{"formula": "reaction Mo(CH2CHCH2)Cp(CO)2* + O* → Mo(CH2CHCH2)(CO)2* + cyclo[CH(O)CHCHCHCH]* on Mo(110) precovered with 9.1 O per nm²", "case": "1.75 nm² surface supercell", "xc": "r²SCAN+rVV10//rev-vdW-DF2", "remark": "the same calculation in rev-vdW-DF2 missed its lab check on clean surfaces' barriers; the layer rearranges into a higher form than its reference, and a lower one may exist; the clean surface's value is doubtful; the barrier may be too low, as DFT didn't follow the whole path; only an estimate, as no saddle converged; the clean surface's cell may differ in width; it binds differently on the clean surface", "ΔE_TS relative to the clean surface (gas-phase reference for both) [eV]": 2.69}
{"formula": "RhCl(PF3)2* + H* → Rh(PF3)2* + HCl* over Rh(211) at an H precoverage of 11.2 per nm²", "case": "1.78 nm² surface supercell", "xc": "optB88-vdW//rev-vdW-DF2", "remark": "the same calculation in rev-vdW-DF2 missed its lab check on clean surfaces' barriers; the clean surface was searched harder than the layer; only an estimate, as no saddle converged; a reactant or product has no intact minimum; the clean surface's value is doubtful", "ΔE_TS relative to the clean surface (gas-phase reference for both) [eV]": 1.06}
{"formula": "the reaction Ru(PhEt)(chd)* → Ru(chd)* + PhEt* on Ru(0001) precovered with 3.8 NH per nm²", "case": "1.59 nm² cell, PhEt: ethylbenzene, chd: 1,3-cyclohexadiene", "xc": "optB88-vdW//rev-vdW-DF2", "remark": "the same calculation in rev-vdW-DF2 missed its lab check on clean surfaces' barriers; the clean surface's value is doubtful", "ΔE_TS relative to the clean surface (gas-phase reference for both) [eV]": 0.38}